DFT results

monoclinic ZrTaW2C4 (0 1 0) (space group #11), thickness t = 7.8 Å / GGA-PBEsol / average DOS within approximately ±0.2 eV of the Fermi level: 0.478 states/eV per atom
Mo3Re2S10 (space group Cm), sheet, 1 layer / rev-vdW-DF2 / ionization potential: 4.60 eV
cubic HfPdCuIn (1 1 0) (space group #216), thickness t = 11.3 Å / HSE / average DOS within approximately ±0.2 eV of the Fermi level: 0.354 states/eV per atom
Ta2Mn7FeCd2 (space group Pm) / GGA-PBEsol / total magnetic moment per atom: 0.47 Bohr magnetons per atom
monoclinic CaIrGaAl (0 0 1) (space group #12), thickness t = 7.1 Å / r²SCAN / electron work function: 3.98 eV
Cu2CdSiS3Se (space group Cm), Te substituting for S (site 1 of 2), 1 in 12 / r²SCAN / substitution energy E_sub: 1.24 eV
orthorhombic Sr2GeO4 (0 1 0) (space group #70), thickness t = 13.0 Å / r2SCAN+D3(BJ)-ATM / electron affinity χ: 2.22 eV
monoclinic CuIrS2 (space group #11) / GGA-PBEsol / Hill shear modulus: 30.88 GPa / aggregate Young's modulus Y (VRH): 85.54 GPa / ν_VRH: 0.385 / longitudinal acoustic velocity (polycrystalline average): 4.724 km/s / S-wave velocity of the polycrystalline material: 2.043 km/s / ΘD (elastic): 262.4 K
Zr4CuN2 (space group P21/m), neutral Zr vacancy (4-fold site), 28-atom cell, from the pure elements / r²SCAN / formation energy E_f: 4.58 eV
monoclinic SnGeSi2O8 (space group #10), neutral V_Si defect, 48-atom host supercell / N12 / net spin magnetic moment per cell: 4.003 μB / largest atomic spin magnetic moment: 0.626 μB
orthorhombic Ga4NP2Sb (space group #25), Se_Sb defect, 1 in every 4 substituted / GGA-PBEsol / substitution energy E_sub: -1.19 eV
monoclinic Sr3In2As4 (0 1 0) (space group #12), thickness t = 8.7 Å / HSE12s / calculated smallest direct gap: 1.034 eV